DFT results

OH-terminated amorphous SiO2 (4.1 OH nm⁻²), reaction O-[C3H9Si]* + Si2Cl6 → O-Si(SiCl3)Cl2* + [C3H9Si]Cl at a full inhibitor layer of (dimethylamino)trimethylsilane (bound by SiMe3(NMe2) + H* → SiC3H9* + C2H7N; 2.8 per nm²), less one molecule per cell,, slab cell with a surface area of 1.45 nm² by optB88-vdW//r²SCAN+rVV10 (remark: not checked against measurements; one patch of a glass that a learned potential made; the slab has a lower form) → reaction energy (from the separated reactants to the adsorbed products) 0.07 eV, reaction energy (from the separated reactants to the separated products) 0.21 eV
wet-etch step in which aqueous HF2⁻ breaks the Ge-H bond of SiGe (modeled as the cluster Ge(SiH3)2F-H), with 3 extra water molecules treated explicitly, 1 mol L⁻¹ etchant, direct pathway involving no adduct by r²SCAN-D4/SMD//B3LYP-D4 (remark: this method missed its lab check; the change with temperature is unreliable; ωB97M-V's barriers for Ge and SiGe are far above those from measured etch rates) → log10 of the Eyring rate per bond in s⁻¹ (80 °C, 1 mol/L of etchant) -3.7
bare, unpassivated (100) TiN, C atom (bonded to 3 H and C; 4.3 Å above the adsorbate-free surface's top heavy atom) of intact adsorbed tBuCOOH, 0.86 nm⁻² coverage by r²SCAN on r²SCAN+rVV10 geometries (remark: at best metastable, as a reacted form is lower) → Bader charge of C (ground state) -0.01 e
reaction Ru(chd)(CO)* → Ru(CO)* + chd* on Ru(10-11), chd: 1,3-cyclohexadiene by RPBE//rev-vdW-DF2 (remark: this method puts whole depositions too far uphill) → reaction energy (each species adsorbed separately) 0.09 eV